| compound | space group | method | bulk modulus [GPa] |
|---|---|---|---|
| PtAu | P4/mmm | PW91 | 178 |